DFT results

DFT (PBEsol) predicts that ScAlIn2O6 in R3 has an average high-frequency dielectric constant of 4.494, an isotropically averaged refractive index n(λ → ∞) of 2.120 and a n_e − n_o of -0.081.
DFT (PBE) predicts that Na3BiO4 in P2/c (remark: doubtful) has an average high-frequency dielectric constant of 4.163 and an isotropically averaged refractive index n(λ → ∞) of 2.040.
DFT (PBE) predicts that β-LiAsSe2 (remark: doubtful) has an average high-frequency dielectric constant of 13.63 and an isotropically averaged refractive index n(λ → ∞) of 3.692.
DFT (PBEsol) gives I-AuBr an average high-frequency dielectric constant of 5.751 and an isotropically averaged refractive index n(λ → ∞) of 2.398.
DFT (PBEsol) predicts that Ba1 Ca1 O6 Ti1 Zr1 in F-43m has an average high-frequency dielectric constant of 5.532, an isotropically averaged refractive index n(λ → ∞) of 2.352 and a n_e − n_o of 0.000.
DFT (PBEsol) gives Ge1 O6 Si1 Sn1 in P1 an average high-frequency dielectric constant of 3.082 and an isotropically averaged refractive index n(λ → ∞) of 1.756.
DFT (PBEsol) gives Br3 Cl1 K2 Pd1 in Amm2 (remark: doubtful) an average high-frequency dielectric constant of 3.127 and an isotropically averaged refractive index n(λ → ∞) of 1.768.
DFT (PBE) predicts that Ba1 O6 Pb1 Ti2 in R3m has an average high-frequency dielectric constant of 6.383, an isotropically averaged refractive index n(λ → ∞) of 2.526 and a n_e − n_o of -0.193.
DFT (PBEsol) predicts that AlGa3P3As in Cm has an average high-frequency dielectric constant of 10.56 and an isotropically averaged refractive index n(λ → ∞) of 3.249.
In the lab, AgBr (Fm-3m) shows an electronic permittivity of 4.6 (table mostly at 300 K) and a refractive index of 2.2 (at 10000 nm). DFT (PBEsol) predicts that rock-salt AgBr in Fm-3m has an average high-frequency dielectric constant of 6.500, an isotropically averaged refractive index n(λ → ∞) of 2.549 and a n_e − n_o of 0.000.
In experiments on Na2SiO3 (Cmc21), the refractive index is 1.52 (at 589 nm). DFT (PBEsol) gives Na2SiO3 in Cmc21 an average high-frequency dielectric constant of 2.454 and an isotropically averaged refractive index n(λ → ∞) of 1.567.
Experimentally, O4 Sb1 Ta1 (stibiotantalite, Pna21) has a refractive index of 2.46 (single crystal, at 589 nm, greatest principal value). DFT (PBEsol) gives O4 Sb1 Ta1 in Pc an average high-frequency dielectric constant of 6.362 and an isotropically averaged refractive index n(λ → ∞) of 2.522.
DFT (PBE) predicts that ZrAsPS6 in Pm has an average high-frequency dielectric constant of 6.581 and an isotropically averaged refractive index n(λ → ∞) of 2.565.
r2SCAN meta-GGA predicts that In1 N2 Sc1 in R3m has an average high-frequency dielectric constant of 6.428 and an isotropically averaged refractive index n(λ → ∞) of 2.535.
DFT (PBEsol) gives As3 Ga5 P2 in Imm2 (remark: doubtful) an average high-frequency dielectric constant of 12.49 and an isotropically averaged refractive index n(λ → ∞) of 3.534.
DFT (PBE) gives K2AgSb in Cmcm an average high-frequency dielectric constant of 7.342 and an isotropically averaged refractive index n(λ → ∞) of 2.710.